Simulation summary

## gas-phase ligand exchange SiH(N(CH3)2)3 + AlCl3 ⟶ SiCl(N(CH3)2)3 + AlHCl2
ωB97X-D3(BJ) results
length of the first reactant's silicon–hydrogen bond undergoing reaction: 1.49 Å
Mayer bond order of the reacting Si-H bond in the first reactant: 0.97
Hirshfeld atomic charge on silicon in reactant 1: 0.41 e
d(Al–Cl) of the reacting bond in the second reactant: 2.07 Å
Al–Cl Mayer bond order in the second reactant (reacting bond): 1.27
Hirshfeld charge at the Al center of the second reactant: 0.54 e

## third transition state in the aqueous cleavage of the Si-H bond of SiH2(OH)-H by OH⁻, 3 further explicit waters, etchant at 1 mol/L, associative path; at this point: H transfer
B3LYP-D4/C-PCM results
Si–H_LG distance (LG: leaving group): 3.386 Å
magnitude of the imaginary wavenumber: 1230 1/cm

## the gas-phase ligand exchange SiHI2CH3 + Al(CH3)3 → SiI2(CH3)2 + AlH(CH3)2
ωB97X-D3(BJ) results
length of the first reactant's silicon–hydrogen bond undergoing reaction: 1.48 Å
Mayer bond order of the reacting Si-H bond in the first reactant: 0.94
Hirshfeld atomic charge on silicon in reactant 1: 0.27 e
d(Al–C) of the reacting bond in the second reactant: 1.96 Å
Al–C Mayer bond order in the second reactant (reacting bond): 1.05
Hirshfeld charge at the Al center of the second reactant: 0.59 e

## the first intermediate in the aqueous cleavage of the Si-H bond of Si(OSiH3)(SiH3)2-H (a cluster model of silicon's native oxide) by HF with H3O⁺, 3 further explicit waters, etchant at 1 mol/L, its parts already together, associative path; at this point: adduct
B3LYP-D4/C-PCM results
Si–H_LG distance (LG: leaving group): 1.481 Å
new-bond length d(Si–F): 1.735 Å
angle between the newly bound group and the leaving group at the reaction center: 97 degrees